First-principles data

compound	case	theory	remark	energy relative to AbCaB CbAcB stacking [meV per unit cell]	interlayer spacing between the facing atomic planes [Å]
an antiparallel bilayer of Sb2Te3 in AbCaB BaCbA stacking	sites lettered from the bottom, anions in capitals	DFT-LDA	not checked against measurements	174.00	3.733